4H-SiC, Al interstitial (Al_i), 4H polytype, +3 charge state, defect concentration 1×10²⁰ cm⁻³, free-carrier scattering neglected | r2SCAN + T-matrix and Boltzmann transport (remark: this method missed its lab check on dopants that give free carriers; the defect's scattering is probably a little low) | avg. phonon-defect scattering rate (ΔIFC only, f = 2 THz) 0.053 ns⁻¹ | avg. phonon-defect scattering rate (ΔIFC only, f = 3 THz) 0.29 ns⁻¹ | avg. phonon-defect scattering rate (ΔIFC only, f = 4 THz) 1.0 ns⁻¹ | avg. phonon-defect scattering rate (ΔIFC only, f = 6 THz) 7.7 ns⁻¹ | avg. phonon-defect scattering rate (ΔIFC only, f = 8 THz) 84 ns⁻¹ | avg. phonon-defect scattering rate (ΔIFC only, f = 12 THz) 200 ns⁻¹